Compound, System, Functional, Remark, Energy change on ligand uptake [eV]
(100) AgCl, "reaction Ag* + SMe2(g) → Ag(SMe2)* at a top Ag atom (originally bonded to 4 Cl), lateral cell area of 1.81 nm²", HSE06-D3(BJ)//r²SCAN+rVV10, "not checked against measurements; the whole slab distorted, so it may not be the real surface", -0.99
"fluorinated beta-Ga2O3(010), 11.6 F/nm²", "reaction Ga(CH3)* + F* + CH4(g) → Ga(CH3)2* + HF(g) at a top Ga atom (originally bonded to 3 F and 2 O), lateral cell area of 1.37 nm²", rev-vdW-DF2//r²SCAN+rVV10, "not checked against measurements; a state may be metastable; the surface is metastable, as it has a lower form", 1.87
(10-10) LaCl3, "reaction La(hfac)2* + Cl* + Hhfac(g) → La(hfac)3* + HCl(g) at a top La atom (originally bonded to 8 Cl), lateral cell area of 1.96 nm²", HSE06-D3(BJ)//r²SCAN+rVV10, not checked against measurements; a state may be metastable, 0.34
a-ZrF4, "reaction Zr(CH3)* + F* + CH4(g) → Zr(CH3)2* + HF(g) at a top Zr atom (originally bonded to 6 F), lateral cell area of 1.39 nm²", RPBE//r²SCAN+rVV10, not checked against measurements; one site of one small amorphous model, 2.44
LaF3(0001), "reaction La* + F* + Hdmae(g) → La(dmae)* + HF(g) (dmae = 2-dimethylaminoethoxide) at a top La atom (originally bonded to 9 F), 1.33 nm² cell", r²SCAN+rVV10, not checked against measurements, -0.23
bare m-ZrO2(-111) surface, "reaction Zr(acac)2* + Hacac(g) → Zr(acac)3* + H* (on O) at a top Zr atom (originally bonded to 6 O), lateral cell area of 1.33 nm²", rev-vdW-DF2//r²SCAN+rVV10, not checked against measurements; a state may be metastable; crowded by its periodic images; the last uptake includes an O atom's return to its site, -0.29
a-HfO2 with 6.7 F/nm², "reaction Hf(CH3)* + F* + CH4(g) → Hf(CH3)2* + HF(g) at a top Hf atom (originally bonded to 5 F and 1 O), lateral cell area of 1.19 nm²", rev-vdW-DF2//r²SCAN+rVV10, "not checked against measurements; a state may be metastable; one patch of a glass that a learned potential made; the surface is metastable, as it has a lower form", 2.64
bare bixbyite In2O3(111), "reaction In(tfac)* + Htfac(g) → In(tfac)2* + H* (on O) (tfac = trifluoroacetylacetonate) at a top In atom (originally bonded to 5 O), 1.78 nm² cell", HSE06-D3(BJ)//r²SCAN+rVV10, not checked against measurements; a state may be metastable, -1.46
(11-20) surface of α-AlF3, "reaction Al(hfac)* + F* + Hhfac(g) → Al(hfac)2* + HF(g) at a top Al atom (originally bonded to 5 F), lateral cell area of 1.39 nm²", HSE06-D3(BJ)//r²SCAN+rVV10, not checked against measurements; a state may be metastable, -0.39
"fluorinated α-Al2O3(0001), with 15.3 F per nm²", "reaction Al* + F* + CH4(g) → Al(CH3)* + HF(g) at a top Al atom (originally bonded to 3 O and 3 F), 1.37 nm² cell", r²SCAN+rVV10, not checked against measurements, 3.02
ScF3 (100) facet at its site of sixfold coordination, "reaction Sc* + F* + SiCl4(g) → ScCl* + SiFCl3(g) at a top Sc atom (originally bonded to 6 F), lateral cell area of 1.62 nm²", HSE06-D3(BJ)//r²SCAN+rVV10, not checked against measurements, -0.39
(001) CuCl2, "reaction Cu* + DME(g) → Cu(DME)* (DME = 1,2-dimethoxyethane) at a top Cu atom (originally bonded to 4 Cl), lateral cell area of 1.67 nm²", rev-vdW-DF2//r²SCAN+rVV10, not checked against measurements; a lower magnetic state may exist; a state may be metastable; its electronic state is in doubt, 0.18
(100) HfF4, "reaction Hf(acac)* + F* + Hacac(g) → Hf(acac)2* + HF(g) at a top Hf atom (originally bonded to 6 F), lateral cell area of 1.52 nm²", rev-vdW-DF2//r²SCAN+rVV10, not checked against measurements; a state may be metastable, 0.07
(100) LiF, "reaction Li* + F* + HCOOH(g) → Li(HCOO)* + HF(g) at a top Li atom (originally bonded to 5 F), lateral cell area of 1.18 nm²", rev-vdW-DF2//r²SCAN+rVV10, not checked against measurements, 0.63
CaF2(111), "reaction CaCl* + F* + HCl(g) → CaCl2* + HF(g) at a top Ca atom (originally bonded to 7 F), 1.52 nm² cell", rev-vdW-DF2//r²SCAN+rVV10, not checked against measurements, -0.03
a-AlOF, "reaction Al(hfac)2* + F* + Hhfac(g) → Al(hfac)3* + HF(g) at a top Al atom (originally bonded to 4 F and 2 O), for a reconstructed variant of the surface, lateral cell area 1.39 nm²", r²SCAN+rVV10, not checked against measurements; a state may be metastable; crowded by its periodic images; one site of one small amorphous model, 1.09